1. hexagonal InGaO3, (10-10) surface, 5.7-Å-thick slab: HSE06@PBE ionization energy 7.58 eV
2. C11b WSi2, (100) surface, 4.8-Å-thick slab: DFT (PBE) surface energy 2.64 J/m2
3. GeSi2 (P3m1), neutral Si vacancy (site 8 of 8), 48-atom simulation cell: DFT-LDA mean outward shift of the defect site's first shell of neighbours -0.366 Å, largest shift of a host atom 0.707 Å
4. ordered In0.25Ga0.75 (Pmmm): DFT (PBE) density of states within about 0.4 eV of the Fermi level 0.415 states/eV per atom
5. AcN (P63mc), O replacing N, 1 out of 24: r2SCAN meta-GGA lattice constant a 4.273 Å, lattice constant c 6.323 Å, mean distance from the doped site to its 4 nearest neighbours 2.555 Å, change in volume per atom 0.141 %
6. BaSrPb2O6 (Imm2): DFT-LDA mean electron effective mass 0.43 m_e
7. γ-Ir2Zn11, neutral antisite Zn on the Ir sublattice, 26-atom simulation cell: DFT (PBEsol) mean outward shift of the defect site's first shell of neighbours 0.016 Å, largest shift of a host atom 0.105 Å
8. GaAlAsP (Pm): DFT (PBEsol) lattice constant a 6.450 Å, lattice constant b 11.77 Å, lattice constant c 6.785 Å
9. C (R-3m), atomically thin sheet, layer count 1: rev-vdW-DF2 cleavage energy 0.32 J/m2
10. CdHgBeTe3 (P3m1), (11-20) surface, 6.7-Å-thick slab: HSE06@PBE computed smallest direct gap 1.975 eV
11. C15 ZrV2, Ta replacing vanadium, 25% Ta-doped: r2SCAN meta-GGA (remark: doubtful) density of states within about 0.4 eV of the Fermi level 1.722 states/eV per atom
12. Mg2AlIn3S8 (R-3m): PET-OMAD-S (machine-learned potential) bulk modulus 70 GPa
13. B2O3 (R-3c), atomically thin sheet, number of layers: 4: rev-vdW-DF2 ionization energy 7.33 eV
14. ordered Si0.5Ge0.5 (R-3m): DFT-LDA computed smallest direct gap 0.842 eV
15. VMoCo2Si2 (Pmn21), (100) surface, 7.1-Å-thick slab: DFT (PBEsol) mean distance to the nearest neighbour 2.309 Å, distance between the film's outermost nuclei 5.668 Å, shortest distance between two atoms 2.179 Å
16. beta-GaAlO3 (C2/m), (100) surface, 11.9 Å film: DFT (PBEsol) ionization energy 7.17 eV
17. Al2GeSiO7 (Cm), (010) surface, 7.8-Å-thick slab: r2SCAN meta-GGA mean distance to the nearest neighbour 1.713 Å, distance between the film's outermost nuclei 6.841 Å, shortest distance between two atoms 1.590 Å
18. Ga2Ta3 (P4/mbm), (100) surface, 6.8-Å-thick slab: DFT (PBEsol) work function 4.40 eV
19. Zr2CoP (P21/m): DFT (PBEsol) density of states within about 0.2 eV of the Fermi level 0.842 states/eV per atom
20. B2 HfCo (Pm-3m), (110) surface, 6.7-Å-thick slab: DFT (PBE) work function 4.00 eV
21. HfVS4 (P2/m), sheet, 2 layers: PBE+D3(BJ) work function 5.86 eV
22. ordered In0.75Al0.25P (Pmm2): DFT (PBE) lattice constant a 4.126 Å, lattice constant b 8.260 Å, lattice constant c 5.839 Å, density 4.133 g/cm³, mean distance to the nearest neighbour 2.480 Å, mean distance from In to its 4 nearest neighbours 2.570 Å
23. baddeleyite (ZrO2), (010) surface, 7.8-Å-thick slab: rigid-ion Morse (force field) surface energy 3.83 J/m2; vs experimental value: ZrO2 (monoclinic, P21/c): mean surface energy = 2.9 J/m² (surface enthalpy, hydrated surface, averaged over facets, calorimetry on nanoparticles)
24. Hf6AgBi2 (P-62m): DFT (PBE) volume 22.5 Å³/atom